aluminum antimonide AlSb in Pm-3n
functional: r²SCAN+rVV10
calculated density: 3.39 g/cm^3
decomposition energy ΔE<sub>d</sub> (compound minus competing phases): 225 meV per atom
cohesive energy: 3.28 eV per atom
lab value: AlSb (ZnS type, F-43m): cohesive energy 160 kcal/mol (atomization enthalpy at 298 K, thermochemical cycle); AlSb (cubic, F-43m): density 4.26 g/cm³ (298 K)

nickel ruthenium antimonide NiRuSb<sub>6</sub> in Pn-3
functional: r²SCAN
calculated density: 7.53 g/cm^3
decomposition energy ΔE<sub>d</sub> (compound minus competing phases): -36 meV per atom
cohesive energy: 3.49 eV per atom
total density of states (TDOS) at E<sub>F</sub>: 0.02 per eV per atom

Cs<sub>8</sub>Ta<sub>7</sub>ReSi<sub>8</sub>S<sub>40</sub> in P1
functional: HSEsol
calculated density: 4.05 g/cm^3

potassium molybdenum oxide KMoO<sub>3</sub> in Pm-3m
functional: r²SCAN+rVV10
calculated density: 5.09 g/cm^3
decomposition energy ΔE<sub>d</sub> (compound minus competing phases): -33 meV per atom
cohesive energy: 5.39 eV per atom
total density of states (TDOS) at E<sub>F</sub>: 0.21 per eV per atom

SiOSe<sub>3</sub> in P3<sub>1</sub>
functional: r²SCAN+rVV10
calculated density: 3.48 g/cm^3
decomposition energy ΔE<sub>d</sub> (compound minus competing phases): 114 meV per atom
cohesive energy: 4.11 eV per atom

RbIn<sub>3</sub>As<sub>2</sub>Te<sub>2</sub> in I-4m2
functional: r²SCAN+rVV10
calculated density: 5.31 g/cm^3
cohesive energy: 3.09 eV per atom

potassium tantalum niobium telluride K<sub>2</sub>TaNbTe<sub>4</sub> in P-6m2
functional: r²SCAN+rVV10
calculated density: 6.44 g/cm^3
cohesive energy: 4.08 eV per atom

Re4As6S3 in R3m
functional: r²SCAN+rVV10
calculated density: 8.86 g/cm^3
decomposition energy ΔE<sub>d</sub> (compound minus competing phases): -27 meV per atom
cohesive energy: 4.87 eV per atom

W<sub>4</sub>Ni<sub>6</sub>Pd<sub>5</sub> intermetallic in Immm
functional: r²SCAN
calculated density: 13.52 g/cm^3
cohesive energy: 5.37 eV per atom
total density of states (TDOS) at E<sub>F</sub>: 0.64 per eV per atom

strontium nickel tungsten oxide Sr<sub>4</sub>NiWO<sub>8</sub> in Cmmm
functional: r²SCAN
calculated density: 6.19 g/cm^3
cohesive energy: 5.76 eV per atom

nickel aluminum oxide Ni<sub>7</sub>Al<sub>2</sub>O<sub>10</sub> in Pmma
functional: r²SCAN+U
calculated density: 5.93 g/cm^3
decomposition energy ΔE<sub>d</sub> (compound minus competing phases): 28 meV per atom

strontium tin arsenide SrSnAs<sub>2</sub> in R-3m
functional: r²SCAN
calculated density: 5.57 g/cm^3
decomposition energy ΔE<sub>d</sub> (compound minus competing phases): 182 meV per atom
cohesive energy: 3.27 eV per atom
total density of states (TDOS) at E<sub>F</sub>: 0.19 per eV per atom

barium strontium vanadium iodide Ba<sub>16</sub>SrV<sub>7</sub>I<sub>48</sub> in P-1
functional: r²SCAN+U+rVV10
calculated density: 5.05 g/cm^3
decomposition energy ΔE<sub>d</sub> (compound minus competing phases): 12 meV per atom

actinium cobalt oxide Ac<sub>2</sub>CoO<sub>4</sub> in I4/mmm
functional: r²SCAN
calculated density: 8.61 g/cm^3
decomposition energy ΔE<sub>d</sub> (compound minus competing phases): 55 meV per atom
cohesive energy: 6.17 eV per atom

ScGaS3 in P3c1
functional: r²SCAN+rVV10
calculated density: 3.19 g/cm^3
decomposition energy ΔE<sub>d</sub> (compound minus competing phases): 31 meV per atom
cohesive energy: 4.78 eV per atom

Ag<sub>2</sub>IF in Cmce
functional: r²SCAN+rVV10
calculated density: 7.24 g/cm^3
decomposition energy ΔE<sub>d</sub> (compound minus competing phases): 29 meV per atom
cohesive energy: 2.89 eV per atom

tantalum tungsten indium selenide Ta<sub>12</sub>W<sub>4</sub>InSe<sub>7</sub> in P4mm
functional: r²SCAN+rVV10
calculated density: 13.57 g/cm^3
decomposition energy ΔE<sub>d</sub> (compound minus competing phases): 102 meV per atom
cohesive energy: 6.85 eV per atom
total density of states (TDOS) at E<sub>F</sub>: 0.54 per eV per atom

IrTaF9 in P-1
functional: r²SCAN+D4
calculated density: 5.85 g/cm^3
decomposition energy ΔE<sub>d</sub> (compound minus competing phases): 78 meV per atom

Zr<sub>3</sub>Ru<sub>3</sub>SiP<sub>2</sub> in P-62m
functional: r²SCAN
calculated density: 7.99 g/cm^3
decomposition energy ΔE<sub>d</sub> (compound minus competing phases): -41 meV per atom
cohesive energy: 6.45 eV per atom
total density of states (TDOS) at E<sub>F</sub>: 0.47 per eV per atom

layered perovskite Ca<sub>3</sub>Ti<sub>2</sub>O<sub>7</sub>
functional: r²SCAN
calculated density: 3.81 g/cm^3
decomposition energy ΔE<sub>d</sub> (compound minus competing phases): 11 meV per atom
cohesive energy: 6.36 eV per atom
lab value: density 3.75 g/cm³ (annealed at 1200 C)

T′-La<sub>2</sub>CuO<sub>4</sub> in I4/mmm
functional: r²SCAN
calculated density: 6.69 g/cm^3
decomposition energy ΔE<sub>d</sub> (compound minus competing phases): -7 meV per atom
cohesive energy: 6.18 eV per atom
lab value: La2CuO4 (Cmce): density 7.03 g/cm³ (single crystal, annealed in N2)

InIrO4 in P21/c
functional: r²SCAN
calculated density: 8.74 g/cm^3
decomposition energy ΔE<sub>d</sub> (compound minus competing phases): 24 meV per atom
cohesive energy: 4.70 eV per atom
total density of states (TDOS) at E<sub>F</sub>: 0.16 per eV per atom

ordered InAs<sub>0.75</sub>P<sub>0.25</sub> in P-43m
functional: r²SCAN+rVV10
calculated density: 5.41 g/cm^3
decomposition energy ΔE<sub>d</sub> (compound minus competing phases): 3 meV per atom
cohesive energy: 3.27 eV per atom

Sc<sub>8</sub>HfB<sub>12</sub>N<sub>2</sub>F in P-3m1
functional: r²SCAN
calculated density: 4.71 g/cm^3
cohesive energy: 6.41 eV per atom
total density of states (TDOS) at E<sub>F</sub>: 0.282 per eV per atom